Q: What does r2SCAN+rVV10 give for Va_{In}⁰ in orthorhombic InPt2Ba5 (Fmmm) (32-atom cell)?
A: The electronic DOS in a window of about ±0.4 eV centered on the Fermi energy is 0.775 states/eV per atom.

Q: What does r²SCAN give for tetragonal InAg4 (I4/m)?
A: The electronic DOS in a window of about ±0.4 eV centered on the Fermi energy is 0.275 states/eV per atom.

Q: What does GGA-PBEsol give for monoclinic GaAgSr2 (P21/m)?
A: The electronic DOS in a window of about ±0.4 eV centered on the Fermi energy is 0.747 states/eV per atom.

Task: estimate the r²SCAN result for Hg_{Ga} in hexagonal AlGaPt2Zr2 (P-6m2) (1 in 6).
Answer: electronic DOS in a window of about ±0.4 eV centered on the Fermi energy 0.609 states/eV per atom

Q: What does GGA-PBEsol give for NbFeNi2 (I4/mmm)?
A: The electronic DOS in a window of about ±0.4 eV centered on the Fermi energy is 0.808 states/eV per atom, the spin polarization near the Fermi level is -46.97 % and the highest spin moment of any atom is 1.702 μ_B.

Q: What does HSE03 give for monoclinic MoW4Ta (P21/m)?
A: The electronic DOS in a window of about ±0.4 eV centered on the Fermi energy is 0.337 states/eV per atom.

Task: estimate the HSE result for Va_{Zr}⁰ (14-fold site) in tetragonal Fe2RuZr3 (P4/mmm) (24-atom cell).
Answer: electronic DOS in a window of about ±0.4 eV centered on the Fermi energy 0.456 states/eV per atom, spin polarization near the Fermi level -4.18 %, net spin magnetization integrated over the cell 12.76 μ_B and highest spin moment of any atom 2.548 μ_B

Task: estimate the optB88-vdW result for TiRhAs (Pnma) (remark: doubtful: the average over energy may be far from the value at the Fermi level itself, and can even change the other way).
Answer: electronic DOS in a window of about ±0.4 eV centered on the Fermi energy 0.493 states/eV per atom

Q: What does GGA-PBEsol give for Ge_{Si} in hexagonal AuTi4SiN2 (P-6m2) (1 in 4)?
A: The electronic DOS in a window of about ±0.4 eV centered on the Fermi energy is 0.499 states/eV per atom.

Q: What does optB88-vdW give for a neutral vanadium-on-gold antisite defect in hexagonal AuV4SiC2 (P-6m2) (32-atom cell)?
A: The electronic DOS in a window of about ±0.4 eV centered on the Fermi energy is 0.733 states/eV per atom.

Task: estimate the HSE06+D3(BJ) result for Se_{Sn}⁰ (site 3 of 3) in trigonal Sn3TaS7Se (P3m1) (36-atom cell).
Answer: electronic DOS in a window of about ±0.4 eV centered on the Fermi energy 0.152 states/eV per atom

Q: What does r2SCAN+SOC give for trigonal diplatinum silicide (P31m)?
A: The electronic DOS in a window of about ±0.4 eV centered on the Fermi energy is 0.187 states/eV per atom.

Task: estimate the HSE result for Ti_{Nb} in cubic NbTa (Fd-3m) (1 in 16).
Answer: electronic DOS in a window of about ±0.4 eV centered on the Fermi energy 1.161 states/eV per atom

Q: What does r²SCAN give for Ni_{Si} in orthorhombic Ru2Si (Pnma) (1 in 8)?
A: The electronic DOS in a window of about ±0.4 eV centered on the Fermi energy is 0.840 states/eV per atom.

Task: estimate the HSE result for La2Pt4SnSi3 (P-4m2).
Answer: electronic DOS in a window of about ±0.4 eV centered on the Fermi energy 0.403 states/eV per atom

Q: What does rVV10 give for Cu_{i}⁰ in monoclinic Sn3TaS8 (P2/m) (24-atom cell)?
A: The electronic DOS in a window of about ±0.4 eV centered on the Fermi energy is 0.211 states/eV per atom.

Task: estimate the revTPSS result for tetragonal Al3AgCu2 (P4/mmm).
Answer: electronic DOS in a window of about ±0.4 eV centered on the Fermi energy 0.309 states/eV per atom

Q: What does HSE12s give for tetragonal VNb2Si2 (P4/mbm)?
A: The electronic DOS in a window of about ±0.4 eV centered on the Fermi energy is 0.429 states/eV per atom.

Q: What does GGA-PBEsol give for Sn_{Sb} in tetragonal Ga2YSb (P4/mmm) (1 in 8)?
A: The electronic DOS in a window of about ±0.4 eV centered on the Fermi energy is 0.379 states/eV per atom.

Task: estimate the GGA-PBEsol result for Pb_{Sb} in hexagonal Ca5Sb3 (P63/mcm) (1 in 12).
Answer: electronic DOS in a window of about ±0.4 eV centered on the Fermi energy 0.325 states/eV per atom

Task: estimate the GGA-PBEsol result for CuIn4MnSe8 (R3m).
Answer: electronic DOS in a window of about ±0.4 eV centered on the Fermi energy 0.221 states/eV per atom, spin polarization near the Fermi level 35.76 % and highest spin moment of any atom 3.722 μ_B

Task: estimate the BEEF-vdW result for Pt_{Al}⁰ in tetragonal AlCuPt2 (P4/mmm) (32-atom cell).
Answer: electronic DOS in a window of about ±0.4 eV centered on the Fermi energy 0.324 states/eV per atom

Task: estimate the HSE result for Nb_{V} (site 1 of 4) in trigonal Mo3V8Ti (P3m1) (1 in 24).
Answer: electronic DOS in a window of about ±0.4 eV centered on the Fermi energy 0.453 states/eV per atom

Task: estimate the WC result for K_{Sr} in orthorhombic AuMg2Sr (Cmcm) (1 in 8).
Answer: electronic DOS in a window of about ±0.4 eV centered on the Fermi energy 0.534 states/eV per atom

Task: estimate the r²SCAN result for Ni_{Zn} in cubic Zn4TiZr (F-43m) (1 in 16).
Answer: electronic DOS in a window of about ±0.4 eV centered on the Fermi energy 0.462 states/eV per atom, spin polarization near the Fermi level 5.12 % and highest spin moment of any atom 1.502 μ_B

Task: estimate the GGA-PBEsol result for Hf3RhCu2Al3 (P31m).
Answer: electronic DOS in a window of about ±0.4 eV centered on the Fermi energy 0.653 states/eV per atom

Task: estimate the r²SCAN result for Bi_{Si} in hexagonal pentatitanium trisilicide (P63/mcm) (1 in 18).
Answer: electronic DOS in a window of about ±0.4 eV centered on the Fermi energy 0.663 states/eV per atom

Q: What does GGA-PBEsol give for a neutral H interstitial in Sc4BiSb2 (I-42d) (28-atom cell)?
A: The electronic DOS in a window of about ±0.4 eV centered on the Fermi energy is 0.874 states/eV per atom.

Task: estimate the HSE result for Pt_{Cu} in orthorhombic CuSrO2 (1 in 8).
Answer: electronic DOS in a window of about ±0.4 eV centered on the Fermi energy 0.131 states/eV per atom

Q: What does DFT-LDA give for an atomically thin sheet of TaSn2TiS8?
A: The electronic DOS in a window of about ±0.4 eV centered on the Fermi energy is 0.246 states/eV per atom.

Task: estimate the r²SCAN result for tetragonal Al3Pd2Co (P4/mmm).
Answer: electronic DOS in a window of about ±0.4 eV centered on the Fermi energy 0.367 states/eV per atom, spin polarization near the Fermi level -0.86 % and highest spin moment of any atom 0.782 μ_B

Q: What does r²SCAN give for Hf_{Mo} (site 2 of 2) in tetragonal Mo3V5 (P4/mmm) (1 in 12)?
A: The electronic DOS in a window of about ±0.4 eV centered on the Fermi energy is 1.154 states/eV per atom.